With r²SCAN on HSE06 geometries, we obtain for Au on Al's site in wurtzite AlN (P63mc) (charge -1, spin 1/2, about C3v symmetry, nucleus: N with 3 Al at 1.86 Å and 1 Au at 2.15 Å, 2.15 Å from the atom with the most spin) a quadrupole coupling eQVzz/h of ¹⁴N of 3.46 MHz and a net spin on the atom (in its Voronoi cell) of 0.291 electrons.